Computed values

Crystal  Space group  System  Theory  Result
platinum tin sulfide (PtSnS)  #29  at 300 K  r2SCAN  frequency below which heat is carried in 100 nm grains (50%) 69 cm-1; frequency below which heat is carried in 100 nm grains (90%) 112 cm-1
Sn3O4  Pbam  electrons  r2SCAN + SOC  Seebeck coefficient at 900 K (doping 1e+18 per cm³) -721 μV/K; Seebeck coefficient at 900 K (doping 1e+19 per cm³) -527 μV/K; Seebeck coefficient at 900 K (doping 1e+20 per cm³) -329 μV/K; Seebeck coefficient at 900 K (doping 1e+21 per cm³) -137 μV/K
zinc titanium nitride  #122  -  r2SCAN  energy above hull 11 meV/atom; cohesive energy 4.99 eV/atom; density 4.91 g/cm³
BaSrSiS4  #11  -  r2SCAN+rVV10  rms displacement at 298 K (Ba, a) 0.125 Å; rms displacement at 298 K (Ba, b) 0.118 Å; rms displacement at 298 K (Ba, c) 0.098 Å; rms displacement at 298 K (Sr, a) 0.116 Å; rms displacement at 298 K (Sr, b) 0.159 Å; rms displacement at 298 K (Sr, c) 0.099 Å